{"formula": "C15 ZrV2", "case": "point defect Sc_Zr, 1 of 8 replaced", "xc": "r²SCAN", "DOS within ~0.4 eV of E_F [states/eV per atom]": 1.913}
{"formula": "Ti3WCN", "sg": "#44", "case": "neutral point defect C_i, 30-site supercell", "xc": "LDA", "DOS within ~0.4 eV of E_F [states/eV per atom]": 0.514}
{"formula": "Zr3CN2", "sg": "#164", "xc": "PBE", "DOS within ~0.4 eV of E_F [states/eV per atom]": 0.299}
{"formula": "ordered Sn0.125Ge0.25Si0.625", "sg": "#156", "xc": "r²SCAN", "DOS within ~0.4 eV of E_F [states/eV per atom]": 0.089}
{"formula": "TiNbCo4", "sg": "#216", "xc": "PBE", "DOS within ~0.4 eV of E_F [states/eV per atom]": 1.524, "spin polarization P close to the Fermi level [%]": -11.08, "largest on-site spin moment [μB]": 0.426}
{"formula": "NbReSi", "sg": "P-62m", "xc": "PW91", "DOS within ~0.4 eV of E_F [states/eV per atom]": 0.574}
{"formula": "W4Ge3Si5", "sg": "Cm", "xc": "optB88-vdW", "DOS within ~0.4 eV of E_F [states/eV per atom]": 0.182}
{"formula": "GeSi2C2Sn", "sg": "#156", "xc": "r²SCAN", "DOS within ~0.4 eV of E_F [states/eV per atom]": 0.097}
{"formula": "WZrSb2Cl2", "sg": "#187", "case": "point defect Se_Cl, x_Se = 12.5%", "xc": "r²SCAN+rVV10", "remark": "doubtful: the cells may differ in a second way, such as a distortion that only some of them made, so their differences needn't come from the stated change", "DOS within ~0.4 eV of E_F [states/eV per atom]": 0.436}
{"formula": "Nb3B4", "sg": "#71", "case": "point defect Cr_Nb (12-fold site), 6.67% Cr-doped, under -2% (001) epitaxial strain", "xc": "PBE", "DOS within ~0.4 eV of E_F [states/eV per atom]": 0.330, "spin polarization P close to the Fermi level [%]": 8.40, "net magnetic moment of the simulation cell (spin only) [μB]": 1.602, "largest on-site spin moment [μB]": 1.315}
{"formula": "LaAl6", "sg": "#125", "case": "point defect Ba_La, 1 of 4 replaced", "xc": "PBE", "DOS within ~0.4 eV of E_F [states/eV per atom]": 0.292}
{"formula": "HfGa2-type TiAl2", "case": "point defect Pb_Al (next to 6 Al and 6 Ti), 1 of 16 replaced", "xc": "r²SCAN", "DOS within ~0.4 eV of E_F [states/eV per atom]": 0.448}
{"formula": "ZrTiInN", "sg": "#187", "xc": "PBEsol", "DOS within ~0.4 eV of E_F [states/eV per atom]": 0.501}
{"formula": "face-centered cubic palladium", "xc": "RPBE", "remark": "doubtful", "DOS within ~0.4 eV of E_F [states/eV per atom]": 1.637}
{"formula": "TaMoSe2Te2", "sg": "P3m1", "case": "neutral Te-on-Se antisite (next to 3 Mo), 24-atom cell", "xc": "SCAN", "DOS within ~0.4 eV of E_F [states/eV per atom]": 0.439}
{"formula": "WAl4", "sg": "P1", "case": "Cd substituting for Al (site 7 of 7), 1 in 24", "xc": "PBE", "DOS within ~0.4 eV of E_F [states/eV per atom]": 0.324}